First-principles data

Within at 0 K, r2SCAN+rVV10, SrSnGeSe4 (space group Ama2) is found to have a largest component of the clamped Pockels tensor of 26.03 pm/V, a clamped n³r along the optimal direction of 551.3 pm/V and a largest clamped electro-optic figure of merit n³r/ε with ε along the field of 25.94 pm/V.